Calculated properties

* TiLi5N3 (Imm2, No. 44): DFT-r2SCAN net magnetic moment μ 0.00 Bohr magnetons per atom
* ReMoSi4 (P4/mmm, No. 123): DFT-r2SCAN E_f -0.33 eV/atom